Calculated properties

[DFT-PBEsol] B1 silver monobromide, -1% biaxial strain parallel to (111) (remark: doubtful): hole conductivity effective mass (directional harmonic mean) = 0.490 m_e [observed: unstrained AgBr (Fm-3m): hole mass = 0.79 m_e (single crystal, polaron mass; one of two values from band anisotropy, cyclotron resonance)]
[DFT-PBE] ordered Ga₁.₅Al₀.₅O₃ (Cm, monoclinic), sheared by +1.5% between the [100] and [010] axes (remark: doubtful): hole conductivity effective mass (directional harmonic mean) = 3.382 m_e
[DFT-PBEsol] defect chalcopyrite CdGa2Se4 (I-4), +3% biaxial strain in the (001) plane (remark: doubtful): hole conductivity effective mass (directional harmonic mean) = 0.314 m_e
[DFT-PBEsol] ordered Mg₀.₂₅Zn₀.₇₅Se₀.₅Te₀.₅ (P3m1, trigonal), ε_biax = +2.4% in the (0001) plane, all other strains zero: hole conductivity effective mass (directional harmonic mean) = 0.300 m_e, E(ε) − E(0) = 10.19 meV atom⁻¹, average in-plane normal stress (+ tensile, − compressive) = 2.581 GPa
[DFT (LDA)] magnesium silicon nitride (MgSiN₂) (R3m, rhombohedral), +3% biaxial strain parallel to (0001) (remark: doubtful): hole conductivity effective mass (directional harmonic mean) = 0.880 m_e
[DFT-PBE] Zr3HfO8 (P-43m) (remark: doubtful): hole conductivity effective mass (directional harmonic mean) = 2.386 m_e
[DFT-r2SCAN] O₆Si₂Zr (C222, orthorhombic) (remark: doubtful): hole conductivity effective mass (directional harmonic mean) = 1.950 m_e
[DFT-PBEsol] titanium orthosilicate (TiSiO₄) (C2, monoclinic), +2% biaxial strain parallel to (001) (remark: doubtful): hole conductivity effective mass (directional harmonic mean) = 1.843 m_e
[DFT-r2SCAN] ordered GeS₀.₂Se₀.₄Te₀.₄ (P1, triclinic): hole conductivity effective mass (directional harmonic mean) = 0.501 m_e, ΔE relative to the Cm ordered structure (0% unlike pairs) = -2.146 meV atom⁻¹
[GLLB-SC] AsNbO₄ (Pna2₁, orthorhombic), +2.4% [001] uniaxial strain (remark: doubtful): hole conductivity effective mass (directional harmonic mean) = 4.179 m_e
[DFT-PBE] Al₃BN₆Y₂ (Cm, monoclinic), pressurized to 1.5 GPa (remark: doubtful): hole conductivity effective mass (directional harmonic mean) = 3.615 m_e
[DFT-PBEsol] rhombohedral perovskite mercury titanate (R3̄c, rhombohedral), +1% [11̄00] uniaxial strain: hole conductivity effective mass (directional harmonic mean) = 3.673 m_e, E(ε) − E(0) = 0.733 meV atom⁻¹, applied uniaxial stress (σ > 0 for tension) = 2.223 GPa
[GLLB-SC] tetragonal strontium zirconium trioxide (I4/mcm, tetragonal), +1.6% [001] uniaxial strain (remark: doubtful): hole conductivity effective mass (directional harmonic mean) = 2.929 m_e
[PBE+D3(BJ)] zirconium(IV) iodide (ZrI₄) (P2/c, monoclinic), pressurized to 6 GPa: hole conductivity effective mass (directional harmonic mean) = 0.363 m_e
[DFT-PBE] ordered Cd₂P₃I₀.₅Cl₀.₅ (C2, monoclinic): hole conductivity effective mass (directional harmonic mean) = 0.517 m_e
[revTPSS] CMnOSi (Cm, monoclinic), -0.75% biaxial strain parallel to (001): hole conductivity effective mass (directional harmonic mean) = 1.125 m_e, largest local spin magnetic moment μ_spin = 4.132 μB
[PBE+D3(BJ)] ordered W₀.₇₅Mo₀.₂₅Se₂ (Imm2, orthorhombic), ε_biax = +1% in the (001) plane, all other strains zero: hole conductivity effective mass (directional harmonic mean) = 0.892 m_e, E(ε) − E(0) = 1.566 meV atom⁻¹, average in-plane normal stress (+ tensile, − compressive) = 1.345 GPa
[DFT-PBE] ordered AlP₀.₂₅As₀.₅Sb₀.₂₅ (Cm, monoclinic): hole conductivity effective mass (directional harmonic mean) = 0.234 m_e
[DFT-r2SCAN] gallium aluminum antimonide GaAl₅Sb₆ (Cm, monoclinic): hole conductivity effective mass (directional harmonic mean) = 0.174 m_e
[DFT-PBEsol] Mg3ScGaO6 (R3m), +0.75% shear strain between [1-100] and [0001]: hole conductivity effective mass (directional harmonic mean) = 1.211 m_e, E(ε) − E(0) = 0.114 meV atom⁻¹, shear stress τ = 0.423 GPa
[DFT-r2SCAN] silver(I) metaphosphate (AgPO₃) (Fd3̄m, cubic) (remark: doubtful): hole conductivity effective mass (directional harmonic mean) = 1.642 m_e
[DFT-PBEsol] bismuth aluminum oxide BiAlO₃ (R3m, rhombohedral), +3% biaxial strain parallel to (0001): hole conductivity effective mass (directional harmonic mean) = 1.398 m_e, E(ε) − E(0) = 21.35 meV atom⁻¹, average in-plane normal stress (+ tensile, − compressive) = 9.820 GPa
[r²SCAN+rVV10] SSe₅Sn₃ (P3m1, trigonal): hole conductivity effective mass (directional harmonic mean) = 0.586 m_e
[GLLB-SC] In3GaP4 (Amm2), +1.5% biaxial strain in the (001) plane, other dimensions held: hole conductivity effective mass (directional harmonic mean) = 0.185 m_e